Calculated properties

Calculations on NiYB4 (Cmmm) with DFT-r2SCAN yield a density ρ of 5.49 g cm⁻³, a cohesion energy of 6.16 eV/atom and a D(EF) of 0.331 per eV per atom.
With DFT-r2SCAN, we obtain for CsZn2AlTe4 (Cmc21) a density ρ of 4.89 g cm⁻³, a formation energy ΔEcp relative to the most competing phases of 92 meV per atom and a cohesion energy of 2.74 eV/atom.
With DFT-r2SCAN, we obtain for Fe3Co4Al (Im-3m) a density ρ of 7.81 g cm⁻³, a formation energy ΔEcp relative to the most competing phases of 14 meV per atom, a cohesion energy of 4.86 eV/atom and a D(EF) of 0.20 per eV per atom.
Calculations on Mn4Cu2Te5 (C2) with DFT-r2SCAN yield a density ρ of 5.40 g cm⁻³ and a cohesion energy of 3.31 eV/atom.
With r2SCAN+rVV10, we obtain for Ni2Cr2O7 (P-31m) a density ρ of 3.88 g cm⁻³, a formation energy ΔEcp relative to the most competing phases of 104 meV per atom, a cohesion energy of 5.04 eV/atom and a D(EF) of 0.30 per eV per atom.
With DFT-r2SCAN, we obtain for AgLi2As (P63/mmc) a density ρ of 4.79 g cm⁻³, a formation energy ΔEcp relative to the most competing phases of 2 meV per atom, a cohesion energy of 2.77 eV/atom and a D(EF) of 0.04 per eV per atom.
With r2SCAN+rVV10, we obtain for LiLa3NI3 (P-31m) a density ρ of 5.90 g cm⁻³ and a cohesion energy of 4.32 eV/atom.
Calculations on Co2MnTiH (Immm) with DFT-r2SCAN yield a density ρ of 6.92 g cm⁻³, a cohesion energy of 4.26 eV/atom and a D(EF) of 0.27 per eV per atom.